| Formula | Symmetry | System | Functional | Remark | Result |
|---|---|---|---|---|---|
| W(110)/a-SiO<sub>2</sub>/W(110) stack with 1.8 extra O atoms per nm² | - | W atom (bonded to 1 O at 2.02 Å and 10 W at 2.67 to 3.21 Å; bonded to the added O; 4.4 Å into the electrode from the electrode's other outer plane) at interstitial O (3.6 Å into the electrode from the electrode's outer plane) in a stack | PBEsol ΔSCF on r²SCAN geometries | atoms' shifts narrowly missed their lab check; one small model of the interface; the stack has a lower, rebuilt form | W 4f7/2 BE (vs. E<sub>F</sub>, calibrated to one measured line) 31.31 eV; W 4f XPS peak shift on the binding-energy scale, measured from the mean position inside the defect-free electrode 0.16 eV; W 4f core-level shift in the initial-state approximation, relative to the average for atoms inside the electrode in the absence of the defect 0.22 eV; contribution of final-state effects to the tungsten 4f XPS shift from the mean peak position inside the electrode of the defect-free system -0.06 eV |
| a-SiO<sub>2</sub> surface at a coverage of 4.1 OH/nm² | - | band of the antisymmetric C-H stretch of CH3 bonded to Si (4 modes per cell) at the reacting site after the step O-H* + SiMe3(OEt) → O-SiMe2(OEt)* + CH4, cell area 1.5 nm² | PBEsol | not checked against measurements; one small patch, and a learned potential made the glass; the product may have lower forms | IR intensity per cell from the dynamic dipole normal to the surface 3.7 km/mol |
| OH adsorbed on GaN(10-10), with one OH on each top Ga and one H on each top N | - | undissociated, 1.01 molecules/nm² | ωB97M-V//r²SCAN+rVV10 | not checked against measurements; at best metastable, as a reacted form is lower in r2SCAN+rVV10 | energy of adsorption, negative when adsorption is favorable -0.47 eV |
| zinc-blende InP | F-43m | In on P's site, charge +3, spin 1/2, about Cs symmetry, nucleus: In with 4 P at 2.54 to 2.61 Å, 5.8 Å from the atom with the most spin, mean of 2 alike | DD-PBE0 on HSE06 geometries | this charge is never the stable one; the isotropic part lacks core polarization | isotropic part of the ¹¹⁵In hyperfine interaction 59.9 MHz; ¹¹⁵In anisotropic HF coupling A<sub>aniso</sub> (A∥ = A<sub>iso</sub> + 2A_aniso) 9.05 MHz |